First-principles data

formula; theory; result
P4/nmm SnO(001) on Cmc21 Bi2GeO5(100); r2SCAN+rVV10 with HSE06 band edges; "valence offset (film less substrate) 3.24 eV; conduction offset (film less substrate) -0.0456 eV"
Pnma Sb2Se3(100) on Fddd SrN6(011); r2SCAN+rVV10 with HSE06 band edges; "valence offset (film less substrate) 1.37 eV; conduction offset (film less substrate) -2.21 eV"
F-43m GaP(110) on a R-3m RbErO₂(10-14) substrate; r2SCAN+rVV10; "work of separation 0.527 J/m²; shortest distance across 1.86 Å; interface dipole 1.80 eV"
PtSeS on GaSe; r2SCAN+rVV10; "binding energy 13.4 meV/Å²; spacing 3.43 Å; interface dipole 0.148 eV"